Simulation summary

Ge (Fd-3m, #227), ordered alloy formed by replacing 1 out of every 8 Ge atoms with Sn, neutral Ge7Sn cell of symmetry P-43m by r2SCAN => mean a-axis lattice parameter in terms of the host cell 5.798 Å, (V_alloy − V_host) per Sn atom 11.6 Å^3
the reaction CH3CH2CH2* → CH3CHCH2* + H* on Mo(110) by harmonic transition-state theory on optB88-vdW//rev-vdW-DF2 (remark: the same calculation in rev-vdW-DF2 missed its lab check on barriers) => log10(k1/s⁻¹), forward step, T = 200 °C 11.0, log10(k1/s⁻¹), forward step, T = 300 °C 11.4, log10(k1/s⁻¹), forward step, T = 400 °C 11.6, log10 of the reverse rate constant in s⁻¹ at 300 °C, per site at unit coverages 6.4
amorphous Al₂O₃ surface bearing 7.2 OH groups per nm², reaction O-H* + MoCl5 → O-MoCl4* + HCl at a full inhibitor layer of CF3COOH (bound by CF3COOH + OH* → C2O2F3* + H2O; 3.6 per nm²), 1.11 nm² cell by r2SCAN+rVV10 (remark: one patch of a glass that a learned potential made; the slab has a lower form) => qB(reacting O, TS) from Bader charge analysis -1.34 e, qB(reacting H, TS) from Bader charge analysis 0.47 e, qB(reacting Mo, TS) from Bader charge analysis 2.19 e, qB(reacting Cl, TS) from Bader charge analysis -0.47 e
otherwise H-covered Si(001)-2×1, reaction Ge2H6(g) → GeH3* + GeH3* (dissociative adsorption; GeH3 goes to the Si atom and GeH3 to the C atom) at the two atoms of one dimer (bare Si and bare C), 2.36 nm² cell by HSE06-D3(BJ)//r2SCAN+rVV10 (remark: not checked against measurements; other bonds change too; the product isn't quite the equation's) => product energy referenced to the separated reactants -1.27 eV
monoclinic ZrO₂ (P2₁/c, #14), Mg–vacancy complex (Mg_Zr–v_O), charge 0, on the O site with 3 Zr at 2.05 to 2.16 Å, atom: O with 3 Zr at 2.10 to 2.23 Å and 1 Mg at 2.23 Å, 2.2 Å from the defect by r2SCAN ΔSCF (remark: such values missed their lab check) => O 1s XPS chemical shift vs. the equivalent site in the defect-free crystal -0.51 eV, O 1s XPS chemical shift vs. the mean of all oxygen sites in the defect-free crystal -0.28 eV, initial-state O 1s binding-energy shift with respect to the corresponding site in the pristine crystal -0.54 eV, final-state relaxation contribution to the O 1s BE shift from the perfect-lattice value at the same site 0.03 eV
charge-compensated Be-doped tetragonal ZrO₂ (P42/nmc) with Be on 6.25% of cation sites and vacancies on 3.12% of O sites, stress-free, one quasi-random Zr30Be2O62 cell by r2SCAN+rVV10 => crystallographic density 5.851 g/cc, effective frequency of the polar phonons 237 cm-1
bare (0001) face of ruthenium, reaction Ru(chd)(CO)3 → Ru(chd)(CO)2* + CO* (Ru(chd)(CO)3 = tricarbonyl(1,3-cyclohexadiene)ruthenium) at a full inhibitor layer of ethanol (bound by EtOH → C2H5O* + ½ H2; 5.7 per nm²), 1.57 nm² cell by rev-vdW-DF2//r2SCAN+rVV10 (remark: not checked against measurements; the inhibitors move aside, over an unknown barrier; the top may be a constrained point on the way into the layer) => TS energy relative to separated reactants 0.52 eV, inhibitor-induced shift in transition-state energy (inhibited minus uninhibited surface, each at its best site) 3.96 eV
α-cristobalite SiO₂(101) surface with 4.9 single silanol groups per nm², adsorbed product of the step O-H* + Mo(NtBu)2(NMe2)2 → O-Mo(NtBu)(NHtBu)(NMe2)2*, coverage 0.61 per nm² by r2SCAN on r2SCAN+rVV10 geometries (remark: the product may have lower forms) => adsorbate-induced VL shift vs. the surface before adsorption -1.12 eV